Simulation summary

* hydroxylated monoclinic HfO2(-111), with 2.3 terminal OH and 2.3 bridging OH per nm², surface Hf atom (bonded to 6 O, and to O of the adsorbate; 1.8 Å below the adsorbate-free surface's top heavy atom; one of 2 alike) beside the adsorbed product of the step OH* + CF3COOH → O2CCF3* + H2O, coverage 0.76 per nm²: r2SCAN on r2SCAN+rVV10 geometries (remark: the product may have lower forms) ground-state q_Bader(Hf) 2.67 e, final-state partial charge on Hf from Bader analysis, including the charge of the core hole 2.81 e